First-principles data

We ran transition-state theory on rev-vdW-DF2//r²SCAN+rVV10 on the reaction Ru(EtCp)* + H2 → RuH(EtCp)* + H* (with that H on an atom that held the fragment) on methylated amorphous SiO2 (a model of SiOCH), with 2.8 Si-CH3 and 1.4 OH per nm², carrying the product of O-H* + Ru(EtCp)2 → O-Ru(EtCp)* + EtCpH (1.45 nm² surface unit cell, gas-phase pressure of 10 Pa) (remark: not checked against measurements; one patch of a glass that a learned potential made; the precursor's own reaction is doubtful; the product can fall back, so it assumes a further step that takes 1 s; the slab may have a lower form) and found that its log₁₀ of the net reaction rate per surface site (s⁻¹) at 150 °C, side reactions ignored is -17.4, its log₁₀ of the net reaction rate per surface site (s⁻¹) at 250 °C, side reactions ignored is -16.0, its log₁₀ of the net reaction rate per surface site (s⁻¹) at 350 °C, side reactions ignored is -15.1 and its log₁₀ of the net reaction rate per surface site (s⁻¹) at 450 °C, side reactions ignored is -14.4.
When the reaction [C2H3O2]* + Hf(MeCp)2Me2 → Me* + [C2H3O2]Hf(MeCp)2Me (Hf(MeCp)2Me2 = dimethylbis(methylcyclopentadienyl)hafnium) at a full inhibitor layer of acetic acid (bound by AcOH + NH2* → C2H3O2* + NH3; 4.3 per nm²) on amorphous Si₃N₄, surface groups: 4.3 NH₂/nm² + 4.3 NH/nm² (1.16 nm² surface unit cell, gas-phase pressure of 10 Pa) is calculated with transition-state theory on rev-vdW-DF2//r²SCAN+rVV10 (remark: not checked against measurements; an unconfirmed saddle; its edge-sharing tetrahedra may be unusually reactive; one patch of a glass that a learned potential made; the slab has a lower form; with estimated vibrations), the log₁₀ of the net reaction rate per surface site (s⁻¹) at 150 °C, side reactions ignored is -23.8, the log₁₀ of the net reaction rate per surface site (s⁻¹) at 250 °C, side reactions ignored is -19.9 and the log₁₀ of the net reaction rate per surface site (s⁻¹) at 350 °C, side reactions ignored is -17.2.
We ran transition-state theory on optB88-vdW//r²SCAN+rVV10 on the reaction HfCp(NMe2)3 → C11H22HfN3* + H* (by C-H scission; HfCp(NMe2)3 = (cyclopentadienyl)tris(dimethylamido)hafnium) at a full inhibitor layer of butylphosphonic acid (bound by BuPO3H2 → PC4H10O3* + ½ H2; 5.7 per nm²), less one molecule per cell, on pristine Ru(0001) (1.57 nm² surface unit cell, gas-phase pressure of 10 Pa) (remark: not checked against measurements; from a constrained structure, not a true saddle; the final products' energy is unknown; the reference layer relaxed to a lower form; with estimated vibrations) and found that its log₁₀ of the net reaction rate per surface site (s⁻¹) at 150 °C, side reactions ignored is -59.2, its log₁₀ of the net reaction rate per surface site (s⁻¹) at 250 °C, side reactions ignored is -49.3 and its log₁₀ of the net reaction rate per surface site (s⁻¹) at 350 °C, side reactions ignored is -42.4.